First-principles data

rev-vdW-DF2 run on GeBi2Sb2Te7 in P-3m1, +0.5% biaxial strain in the (0001) plane finished: perpendicular strain ε_⊥ along the (0001) normal = -0.621 %
rVV10 run on Ge2V2Te5 in P-3m1, -1.5% biaxial strain in the (0001) plane finished: perpendicular strain ε_⊥ along the (0001) normal = 1.381 %
PBE run on Pt2Si3 in P63/mmc, +0.8% biaxial strain in the (0001) plane finished: perpendicular strain ε_⊥ along the (0001) normal = -0.438 %
PBEsol run on SnGe in P3m1, -1.2% biaxial strain in the (0001) plane finished: perpendicular strain ε_⊥ along the (0001) normal = 0.757 %